At the r²SCAN+rVV10 level, one Ta atom on free-standing pristine monolayer GaS (at the transition state for passing through) shows an energy required to deform the sheet of 5.37 eV.

At the r2SCAN level, a Ga atom (bonded to 4 O; to 5 O without the defect; 2.99 Å from the defect) at an O vacancy holding two H (charge +2; as one H on metal and a hydroxyl; the missing O was bonded to 3 Ga; nearest metals Ga at 1.6 Å, Ga at 2.0 Å, Ga at 2.7 Å, Ga at 3.4 Å and Ga at 3.4 Å) in Ga-Zn-O in the amorphous phase (Ga:Zn at. ratio 2:1) (remark: such values missed their lab check; a learned potential made the glass; includes a lasting rearrangement of the glass; the sign means little, as η is near 1) shows a quadrupole interaction constant C_Q of the ⁷¹Ga nucleus of -15.9 MHz and an asymmetry parameter η of the electric field gradient tensor of 0.91.